First-principles data

baddeleyite-type HfO₂, Ti_Hf–Ba_Hf complex, charge -1, spin 1/2, about C1 symmetry, nucleus: Hf with 7 O at 2.01 to 2.32 Å, 2.11 Å from the atom with the most spin by DD-PBE0 on HSE06 geometries (remark: this charge is never the stable one) => ∫(ρ↑ − ρ↓) dV over the atom's Voronoi cell -0.003 electrons
4H-SiC, Auᵢ, 4H polytype, charge +2, spin 1/2, about Cs symmetry, nucleus: Si with 4 C at 1.84 to 1.89 Å, 1.84 Å from the atom with the most spin, mean of 2 alike by DD-PBE0 on HSE06 geometries => ∫(ρ↑ − ρ↓) dV over the atom's Voronoi cell 0.007 electrons
diamond cubic Si, Ga_Si–Au_Si complex, charge 0, spin 1, about C3v symmetry, nucleus: Si with 4 Si at 2.35 to 2.36 Å, 5.94 Å from the atom with the most spin, mean of 6 alike by r2SCAN on HSE06 geometries (remark: the ground state is unsure) => ∫(ρ↑ − ρ↓) dV over the atom's Voronoi cell 0.033 electrons